crystal & symmetry & system & functional & result \\
\hline
C2I4O2Pt2 & C2/c & -1.5% biaxial strain in the (001) plane & r2SCAN+D3(BJ) & longest distance from Pt to its first shell of neighbours 1.845 Å \\
Fe2PtPdNi4 & P4/mmm & - & LDA & elastic constant C44 148.3 GPa; Poisson's ratio (Hill average) 0.305; longitudinal speed of sound in a polycrystal 5.766 km/s; transverse speed of sound in a polycrystal 3.054 km/s; elastic Debye temperature 450.2 K \\
Zn4Pd & Immm & on the lattice of PdCu4 & HSE06 & theoretical band gap 0.00 eV \\
MgLi4P2 & R-3m & - & r2SCAN & hole mass (harmonic mean over directions) 0.795 m_e \\